Computed values

- ZrSnN2 (R-3m): HSE06, of the electrons alone, at long wavelengths refractive index anisotropy (Δn) 0.009, refractive index 3.731
- Th₂SrB₂O₈ (R3̄m, No. 166): r2SCAN, of the electrons alone, at long wavelengths refractive index anisotropy (Δn) 0.026, refractive index 2.108
- HgCdSi2As4 (I-4): HSEsol, of the electrons alone, at long wavelengths refractive index anisotropy (Δn) 0.047, refractive index 3.473
- La3SiN4F (Pnma): r2SCANh, of the electrons alone, at long wavelengths refractive index anisotropy (Δn) 0.082, refractive index 2.459
- SrN₃F (P6̄m2, No. 187): PBE0, of the electrons alone, at long wavelengths refractive index anisotropy (Δn) 0.342, refractive index 1.553
- triclinic WO3 (P-1): r2SCAN+U, of the electrons alone, at long wavelengths refractive index anisotropy (Δn) 0.241, refractive index 2.286 [lab value: WO3 (P21/c): size of the birefringence 0.42 (single crystal, 298 K, maximum birefringence, modified Chaulnes method), refractive index 2.3]
- BiNaS₂ (C2/c, No. 15): r2SCAN, of the electrons alone, at long wavelengths refractive index anisotropy (Δn) 0.638, refractive index 3.073
- KLiLaTaO5 (P4/nmm): r2SCAN, of the electrons alone, at long wavelengths refractive index anisotropy (Δn) 0.056, refractive index 1.861
- Gd2Si2O7 (P-1): HSE06, on the structure from r2SCAN, of the electrons alone, at long wavelengths refractive index anisotropy (Δn) 0.036, refractive index 1.803
- TaHfYO₆ (P312, No. 149): r2SCANh, of the electrons alone, at long wavelengths refractive index anisotropy (Δn) 0.191, refractive index 1.996
- MgGa(CN₂)₂(OH) (Cc, No. 9): r2SCANh, of the electrons alone, at long wavelengths refractive index anisotropy (Δn) 0.464, refractive index 1.837
- HfPr₃As₂F₇ (P6₃/mmc, No. 194): r2SCAN, of the electrons alone, at long wavelengths refractive index anisotropy (Δn) 1.044, refractive index 2.805